First-principles data

Q: What does SCAN give for Ti3Mo3Si4 in Amm2, orthorhombic?
A: The N(E) within ~0.2 eV of EF is 0.664 states/eV per atom.

Q: What does vdW-DF-C09 give for La2PtAu in Amm2?
A: The N(E) within ~0.2 eV of EF is 0.811 states/eV per atom and the Fermi-surface average of vF is 4.632 10⁵ m/s.